Calculated properties

We ran LAK with a full core hole on r2SCAN geometries on an O atom (of a hydroxyl; neighbours Zn at 1.94 Å (which has 4 O), In at 2.15 Å (5 O), In at 2.30 Å (5 O); H at 1.016 Å; 1.02 Å from the defect) at interstitial H (charge +1; as a hydroxyl; nearest metals In at 2.5 Å, Ga at 2.5 Å, Zn at 2.5 Å, In at 2.5 Å and In at 3.0 Å) in amorphous InGaZnO4 (1 eV broadening, energy scale calibrated to ZnO's measured peak) (remark: not checked against measurements; a learned potential made the glass) and found that its cross section at the 1st of 2 maxima in the O K-edge NEXAFS spectrum is 1.00 Mb and its O K-edge absorption cross section at the 2nd of 2 peaks is 1.15 Mb.